Task: estimate the PBEsol result for a neutral Nb vacancy (site 3 of 3) in Nb3CN2 [P-6m2] (48-atom cell).
Answer: mean density of states in a window of roughly ±0.4 eV centred on E$_F$ 0.360 states/eV per atom

Q: What does r²SCAN give for an In$_{\mathrm{Zn}}$ (q = 0) center in InZn$_3$Ag$_3$ [P6$_3$/m] (28-atom cell)?
A: The mean density of states in a window of roughly ±0.4 eV centred on E$_F$ is 0.221 states/eV per atom.

Q: What does HSE06 give for a V$_{\mathrm{Te}}$ (q = 0) center in GaY$_4$TeSe$_2$ [P2/m] (32-atom cell)?
A: The mean density of states in a window of roughly ±0.4 eV centred on E$_F$ is 0.338 states/eV per atom.

Q: What does PBEsol give for a neutral Mg vacancy (next to 2 Bi and 10 Mg) in Mg8Bi [I4/mmm] (72-atom cell) (remark: doubtful)?
A: The mean density of states in a window of roughly ±0.4 eV centred on E$_F$ is 0.405 states/eV per atom.

Task: estimate the HSE06+D3(BJ) result for a Sb$_{\mathrm{Ta}}$ center in 1T-tantalum disulfide [P$\bar{3}$m1] (1 in 9).
Answer: mean density of states in a window of roughly ±0.4 eV centred on E$_F$ 0.271 states/eV per atom

Task: estimate the optPBE-vdW result for tungsten-site tantalum in niobium tungsten titanium silicide Nb2WTiSi4 [Pmm2] (site fraction 1/4).
Answer: mean density of states in a window of roughly ±0.4 eV centred on E$_F$ 0.525 states/eV per atom

Q: What does rev-vdW-DF2 give for Co substituting for Ru (next to 4 Mo, 4 Ni and 4 Ru) in MoRu4Ni3 [Pmm2] (1 in 16)?
A: The mean density of states in a window of roughly ±0.4 eV centred on E$_F$ is 1.208 states/eV per atom.

Task: estimate the r²SCAN result for a Ga$_{\mathrm{Al}}$ center in AlSi$_2$O$_6$ [C222] (1 in 4).
Answer: mean density of states in a window of roughly ±0.4 eV centred on E$_F$ 0.619 states/eV per atom

Q: What does r²SCAN give for a neutral Nb-on-V antisite in Ta2NbVN4 [Pmm2] (32-atom cell)?
A: The mean density of states in a window of roughly ±0.4 eV centred on E$_F$ is 0.101 states/eV per atom.

Q: What does r²SCAN give for a neutral Mg vacancy (next to 2 Ca, 9 Mg and 1 Pd) in CaMg11Pd [P-1] (26-atom cell)?
A: The mean density of states in a window of roughly ±0.4 eV centred on E$_F$ is 0.467 states/eV per atom.

Task: estimate the PBEsol result for a Sc$_{\mathrm{Zn}}$ (q = 0) center in Zn$_2$HfSc [P4/mmm] (32-atom cell).
Answer: mean density of states in a window of roughly ±0.4 eV centred on E$_F$ 0.910 states/eV per atom

Q: What does r²SCAN give for NiCo$_2$FeSe$_6$ [R3]?
A: The mean density of states in a window of roughly ±0.4 eV centred on E$_F$ is 0.547 states/eV per atom.

Task: estimate the PBEsol result for a Si$_{\mathrm{Pt}}$ center in fluorite-type In$_2$Pt (25% Si).
Answer: mean density of states in a window of roughly ±0.4 eV centred on E$_F$ 0.302 states/eV per atom

Q: What does optB88-vdW give for Zn$_6$AgZr$_2$ [P6/mmm]?
A: The mean density of states in a window of roughly ±0.4 eV centred on E$_F$ is 0.538 states/eV per atom.

Q: What does r²SCAN give for HfZr2ZnO [Cmc21]?
A: The mean density of states in a window of roughly ±0.4 eV centred on E$_F$ is 0.601 states/eV per atom, the G$_H$ is 86.66 GPa, the modulus of elasticity (Hill average) is 217.7 GPa, the mixing energy relative to Zr$_3$ZnO and Hf$_3$ZnO in the Cmcm structure is -0.841 meV atom⁻¹, the Poisson's ratio from the Hill-averaged bulk and shear moduli is 0.256 and the isotropic aggregate V$_P$ is 5.478 km s⁻¹.

Q: What does HSE06 give for PtLaBN [P4/nmm]?
A: The mean density of states in a window of roughly ±0.4 eV centred on E$_F$ is 0.231 states/eV per atom.